Calculated properties

gaseous IrCl(CO)2, name: dicarbonylchloroiridium
functional: binary-encounter-Bethe (BEB) theory on Hartree-Fock orbitals with an ωB97M-V threshold
remark: not checked against measurements; Hartree-Fock's electronic state may differ from DFT's
peak electron-impact total ionization cross section (TICS): 13.1 Å²
electron energy at the ionization cross section maximum: 84 eV

reaction Rh(acac)(CO)2* + H* → Rh(CO)2* + Hacac* on Rh(111) precovered with 10.2 H per nm², 1.57 nm² cell, Hacac: acetylacetone (enol), acac: acetylacetonate
functional: r2SCAN+rVV10//rev-vdW-DF2
remark: the same calculation in rev-vdW-DF2 missed its lab check on clean surfaces' barriers; the barrier may be too low, as DFT didn't follow the whole path; DFT didn't follow the whole path; the slab's lower magnetic state isn't used
transition-state energy relative to the separately adsorbed reactants: 1.74 eV

F_O in amorphous In-Ga-Zn-O (In:Ga:Zn = 2:1:1), in place of an O atom that was bonded to two Zn (1.91, 1.95 Å) and two In (2.18, 2.28 Å)
functional: HISS
remark: a learned potential made the glass; not checked against measurements; one site in one model
energy change on filling the oxygen vacancy from ½F2 (charge 0 before and +1 after, Fermi level at the conduction band edge, negative if favourable): -5.08 eV
energy change on filling the oxygen vacancy from ½F2 (charge +2 before and +1 after, Fermi level at the conduction band edge, negative if favourable): -5.19 eV

HfO2 (amorphous) between the (111) faces of two platinum electrodes, mean line of the regular Hf atoms 3 to 5.5 Å from the metal in the amorphous HfO2 in a stack
functional: LAK ΔSCF on r2SCAN geometries
remark: one small model of the interface; the stack has a lower, rebuilt form; the oxide's binding energies are probably too high
shift in Hf 4f core-electron binding energy (CEBE) on going from HfF4 gas (vacuum-level zero) to the solid (Fermi-level zero): -9.13 eV

diamond-cubic Ge, nearest-neighbor N(Ge)–Si(Ge) pair, spin state with total moment 0 μB for defect charge +1 and 1 μB for defect charge 0
functional: HISS
remark: such values missed their lab check
reorganisation energy λ for q = +1, starting at the q = 0 equilibrium geometry: 0.31 eV
SHR in charge state +1, from the geometry of charge state 0: 16
effective phonon energy at charge +1, +1/0 configuration coordinate: 19 meV
reorganisation energy λ for q = 0, starting at the q = +1 equilibrium geometry: 0.45 eV
SHR in charge state 0, from the geometry of charge state +1: 31
effective phonon energy at charge 0, +1/0 configuration coordinate: 14 meV

bare Mo(110), reaction MoO2Cl2 → MoO2Cl* + Cl* at a full inhibitor layer of hexanethiol (bound by HexSH → C6H13* + S* + ½ H2; 2.6 per nm²), 1.54 nm² cell, gas at 10 Pa
functional: transition-state theory on r2SCAN+rVV10
remark: not checked against measurements; a higher saddle may lie on the way; from a constrained structure, not a true saddle; the inhibitors move aside, over an unknown barrier; the product can fall back, so it assumes a further step that takes 1 s; with estimated vibrations
log10(r_net / s⁻¹) per site at 250 °C, competing reactions neglected: 0.8
log10(r_net / s⁻¹) per site at 400 °C, competing reactions neglected: 0.6
log10(r_net / s⁻¹) per site at 550 °C, competing reactions neglected: 0.4

fcc Ir Σ9 (221)[1-10] symmetrical tilt grain boundary with O impurity, 1 solute atom per 0.89 nm²
functional: RPBE
remark: the same calculation in r2SCAN missed its lab check
lowest segregation energy, referenced to a substitutional site in bulk Ir (negative values favour segregation): -0.86 eV

interstitial H near the interface of nitrided SiO2 on the polar faces of 4H-SiC, 1.2 Å into the amorphous SiO2 from interface 2, the C face, (000-1), of 4H-SiC against nitrided SiO2, bonded to 1 N at charge +1, bonded to 1 C at charge -1, Fermi level at the VBM of 4H-SiC, against H2 molecules
functional: HISS
remark: one site in one model; probably a metastable form; the H stays a proton, with its electrons on the stack's own atoms; not checked against measurements
formation energy, charge state 0: 0.70 eV

N in place of O at the 180° domain wall on (010) in polar orthorhombic (Pca21) HfO2, with the tetragonal pattern reversed and the polar layers in register, which is locally Pbca, charge -1, defect at (0.25, 0.75, 0.25) of the non-polar parent's cell, 3-fold O site, one defect per 53 Å² of wall
functional: HSE06 on r2SCAN+rVV10 geometries
remark: not checked against measurements; uncorrected for its images' field, which can attract the wall
binding energy of the defect to the domain wall, positive for attraction: 0.061 eV
absolute energy difference between the two domains: 0.000 eV

SiO2 etching by aqueous HF2⁻ plus NH4⁺ (cluster Si(OH)2F-OSiH3, Si-O bond broken), associative mechanism, 3 additional explicit waters, preformed etchant complex at 1 mol/L
functional: ωB97M-V/SMD//B3LYP-D4
remark: this method missed its lab check
reactant-complex free energy at 25 °C, referenced to the free reactants: 8.2 kJ mol⁻¹
Gibbs free energy difference ΔG at 25 °C of transition state 1 (Si-F formation accompanied by H transfer) with respect to the sum of the isolated reactants: 28.4 kJ mol⁻¹
free energy ΔG of the reaction intermediate referenced to infinitely separated reactants (adduct, 25 °C): 14.0 kJ mol⁻¹
Gibbs energy of the Si–O cleavage/H-transfer transition state TS2 at 25 °C relative to the reactants at infinite separation: 41.2 kJ mol⁻¹
free energy of the product complex with respect to the isolated reactants at 25 °C: -1.6 kJ mol⁻¹

cubic Y2O3, Mo(i) defect, chemical potentials referenced to the elemental phases
functional: r2SCAN with HSE06 band edges
remark: a lower state may be missing; an unsure finite-size correction; not checked against measurements
formation energy with the Fermi level at midgap: 3.42 eV
preferred defect charge q with the electron chemical potential at mid-gap: 3 e

Ga_Rh substitutional defect 0.5 Å beneath the Si-terminated MnP-type RhSi(011) surface, gallium atom shifts off its nominal site on relaxing, crystal axes b < a < c
functional: r2SCAN+rVV10 on rescaled rev-vdW-DF2 geometries
remark: the same calculation in rev-vdW-DF2 missed its lab check on pure metals
substitution energy of Ga for Rh (Ga referenced to gas-phase GaH3 minus 3/2 H2, Rh to solid Rh): 0.06 eV